Simulation summary

compound  space group  method  remark  E_mix (ref. In2Ga2AlSb5 and In2Ga2AlAs5, both Cm) [meV atom⁻¹]
In2Ga2AlSb2As3  Cm  RPBE+D3  doubtful: it includes the strain energy of another functional's geometry  3.616
In2Ga2AlSbAs4  #8  B3LYP  doubtful: it includes the strain energy of another functional's geometry  12.16